Calculated properties

With r²SCAN with HSE06 band edges + a polaron self-interaction correction, we obtain for Be at the Y position (BeY) in Al₅Y₃O₁₂ garnet (remark: the host's gap may be too narrow; the carriers probably lie mostly on the host's atoms; this method missed its lab check) a trap level E_t − E_v (−1/0) of 2.00 eV and a trap depth E_c − E_t (−1/0) of 4.25 eV.

With rev-vdW-DF2, we obtain for the band of the O-H stretch of weakly hydrogen-bonded OH bonded to Al and Mo (one mode per cell) at the reacting site after the step O-H* + MoO2Cl2 → O-MoO2Cl* + HCl on AlN(10-10), with one OH on each top Al and one H on each top N (0.9 nm² cell) (remark: the product may have lower forms) a harmonic vibrational frequency of 3555 cm-1.

With r²SCAN+rVV10, we obtain for antipolar orthorhombic Pbca Hf₀.₅Zr₀.₅O₂ with 3.12% uncompensated O vacancies on the O sites (coherent with the (111) plane of the polar phase at +2% biaxial strain, in its own most stable orientation, one SQS supercell (Hf₁₆Zr₁₆O₆₂)) a crystal volume per cation-sublattice site of 34.02 Å³ and a mean biaxial stress (tension positive) of 8.2 GPa.

With HSE06 on r²SCAN geometries, we obtain for a Ga atom (bonded to 4 O; 3.86 Å from the defect) (the lower in coupling of 2 such) at an O vacancy with one H 3.0 Å away (charge -1; as H on metal; the missing O was bonded to 1 In and 2 Zn; the metals nearest to the vacant site are In at 1.5 Å, Zn at 1.7 Å, Zn at 2.6 Å, Ga at 3.1 Å and Zn at 3.1 Å) in amorphous In-Ga-Zn oxide (In:Ga:Zn = 1:1:4) (remark: such values missed their lab check; a learned potential made the glass; metals trap two of the electrons, and in HSE06 such forms are almost never as stable as charge +1) a ⁷¹Ga C_Q of -24.4 MHz.

Calculations on the dissociation of adsorbed CH₃CH(CH₃)OH to adsorbed CH₃CH(CH₂)OH and H on Rh(111) with 1.9 preadsorbed acetylacetonate ligands per nm² (1.57 nm² cell, acac: acetylacetonate) with RPBE//rev-vdW-DF2 (remark: the reactant is unbound in this method, so this means little) yield an E_TS − E_IS, with the adsorbed reactant as initial state of 0.97 eV.

Calculations on cleavage of the Si-C bond in Si(OH)₃-CH₂F by aqueous HF, a cluster model for as-deposited and plasma-treated low-k dielectrics (extra explicit waters: 3, etchant: 1 M, mechanism: associative, path: alternative to the lowest found) with ωB97M-V/SMD//B3LYP-D4 (remark: this method missed its lab check) yield a free energy of activation ΔG_act (25 °C, max. rise from reactants or any prior minimum) of 148.6 kJ mol⁻¹.

Calculations on the elementary step N₂O* → N₂* + O* over Mo(110) in the presence of 1.7 adsorbed PhEt molecules per nm² (1.75 nm² cell, PhEt: ethylbenzene) with rev-vdW-DF2 (remark: not checked against measurements; it may split as it lands; the search may have missed a lower arrangement of the layer) yield a reaction energy with each species adsorbed separately of -3.22 eV.

With DD-r²SCAN, we obtain for the P–H complex (P_Si–Hᵢ) in α-quartz SiO₂ (space group P3₂21, trigonal) (M_tot = 0 μ_B at q = +2, M_tot = 1 μ_B at q = +1) (remark: it has rearranged away from the named sites; one charge is never the lowest (negative U); the pair isn't bound at some charges; such values missed their lab check) a lattice relaxation energy in charge state +2, starting from the relaxed structure of charge state +1 of 5.07 eV.

Calculations on the protolytic elimination of HBr from Ta(OH)₃Br₂ + H₂O to form Ta(OH)₄Br in the gas phase with PBE0-D3(BJ)//ωB97X-D3(BJ) (remark: the same calculation in ωB97M-V missed its lab check on activation energies) yield an enthalpy change at 298 K from the separated reactants to the singlet activated complex of step 2 of 2 of -24.4 kJ mol⁻¹.

With PBEsol, we obtain for SrHfO₃ (perovskite, 8 f.u.) with Na-for-Sr substitution (×2) and O vacancy (×1) (most stable configuration found, fully relaxed, Pm symmetry, pseudocubic a ≤ b ≤ c, clamped single-domain values at 0 K) (remark: not checked against measurements) a secant permittivity along c between ±1 MV/cm of 29.1, an induced polarization along c at 1 MV/cm of 2.49 μC cm⁻² and a c-axis energy storage density (ESD) at 1 MV/cm of 1.24 J/cm³.

With RPBE, we obtain for Au/Ag(111) (single adatom, 3% biaxial compression) (remark: the same calculation in r2SCAN+rVV10 missed its lab check on metal adatoms) an E_b of the adatom relative to the free atom (negative = bound) of -1.994 eV.

With HSE06, we obtain for Ba at the Bi position (BaBi) in rhombohedral Bi₂Se₃ (space group R3̄m, rhombohedral) (remark: a charge may not be stable; a further charge may be stable; this method missed its lab check) a highest stable defect charge state of 1 e and a lowest value of q among the stable charge states of -1 e.

Calculations on a thermal (non-plasma) ALD process for ZrAl₃ on Al-terminated D0_23 ZrAl₃(110) with sequential ZrF₄ and Al(C₂H₅)₃ exposures (doses: 10 Pa for 2 s then 100 Pa for 10 s, with 5 s purges) with a mean-field microkinetic model on RPBE//rev-vdW-DF2 (worse than guessing on published processes) (remark: this model missed its lab check; growth; the co-reactant alone keeps depositing its own metal) yield a net Al GPC at 300 °C of 2.0 atoms/nm² and a net Zr GPC at 300 °C of 0.68 atoms/nm².

Calculations on Zn at the La position (ZnLa) in hexagonal La₂O₃ (space group P3̄m1, trigonal) (charge +1, spin 1, about Cs symmetry, nucleus: Zn with 4 O at 2.00 to 2.09 Å, part of the defect, 3.34 Å from the atom with the most spin) with HSE06 (remark: a lower, rearranged state exists; the isotropic part lacks core polarization) yield a ⁶⁷Zn isotropic hyperfine interaction A_iso of -2.23 MHz and an axial hyperfine parameter b(⁶⁷Zn) (where A∥ = a + 2b) of 0.04 MHz.

Calculations on an O atom (bonded to 3 In and 1 Ga; 2.61 Å from the defect) at interstitial H (charge -1; as a hydroxyl; nearest metals Zn at 2.3 Å, In at 2.4 Å, In at 2.5 Å, In at 3.0 Å and In at 3.2 Å) in amorphous In-Ga-Zn oxide (In:Ga:Zn = 3:1:1) with r2SCAN (remark: not checked against measurements; a learned potential made the glass; it may ionize in a larger cell; metals trap two of the electrons, and in HSE06 such forms are almost never as stable as charge +1; without the cell's charged background, about 0.2 eV higher per unit of positive charge; with the core hole its sign may differ) yield an initial-state O 1s core-level shift (CLS) from the mean O binding energy in the defect-free film of -0.38 eV and a change in the atom's initial-state O 1s binding energy on introducing the defect of -0.19 eV.

Calculations on the Ti–H complex (Ti_Hf–Hᵢ) in orthorhombic HfO₂ (hafnium oxide) (space group Pca2₁, orthorhombic) (charge -2, spin 1/2, about C1 symmetry, nucleus: O with 2 Hf at 2.02 to 2.12 Å and 1 Ti at 2.12 Å, 2.12 Å from the atom with the most spin) with r²SCAN on HSE06 geometries (remark: the electron may be partly the host's own; in a test radical the isotropic part was over 25% off the all-electron value) yield an a_iso(¹⁷O) of -0.35 MHz and an axial component of the ¹⁷O hyperfine tensor, (A∥ − A_iso)/2 of -2.02 MHz.